Calculated properties

single Ir atom adsorbed on the Cu(111) surface at a biaxial tensile strain of 3%; GGA-PBEsol (remark: the same calculation in r2SCAN+rVV10 missed its lab check on metal adatoms; functionals disagree on its spin); Eb of the adatom relative to the free atom (negative = bound): -4.937 eV
a single Cu adatom on W(110) with Au in a quarter of its top layer; r2SCAN+rVV10 (remark: this method missed its lab check on metal adatoms; the added element's arrangement is assumed); Eb of the adatom relative to the free atom (negative = bound): -3.951 eV
a single Co adatom on one layer of pseudomorphic Ni on Ru(0001); r2SCAN+rVV10 (remark: this method missed its lab check on metal adatoms; it's partly embedded in the top layer; the program warned about an electronic state; the added element's arrangement is assumed); Eb of the adatom relative to the free atom (negative = bound): -3.756 eV